Simulation summary

## MoPt3Al2 in P4/mmm
r2SCAN results
volumetric mass density: 13.96 g/cm^3
mean nearest-neighbour (NN) spacing: 2.666 Å
a-axis lattice constant: 2.791 Å
c-axis length: 11.22 Å
average of the 8 shortest interatomic distances from the Pt site: 2.704 Å